crystal	case	functional	minimum Be-Mo distance from the solute [Å]	Bader charge of the beryllium solute [e]	Voronoi volume VV of solute Be [Å³]
Be at the Σ5 (210)/[001] symmetric tilt GB in body-centred cubic Mo	lowest-energy site, one solute atom per 0.89 nm²	r²SCAN	2.42	1.17	12.2